DFT results

Calculations on intermetallic Fe<sub>7</sub>Ni (Im-3m) with RPBE yield a DOS within ~0.2 eV of E<sub>F</sub> of 0.856 states/eV per atom, a degree of spin polarisation around E<sub>F</sub> of -33.31 % and a maximum spin magnetic moment on a single atom of 2.614 μB.